r2SCAN+rVV10 predicts that a free-standing (100) film of 6 cation layers cut from monoclinic (P21/c) HfO2 (at -1.5% biaxial strain, bare) (remark: not checked against measurements) has an average bond distance in metal layer 1 counting inward from the surface (mean of top and bottom) of 2.071 Å, an average bond distance in metal layer 2 counting inward from the surface (mean of top and bottom) of 2.112 Å and an average bond distance in metal layer 3 counting inward from the surface (mean of top and bottom) of 2.116 Å.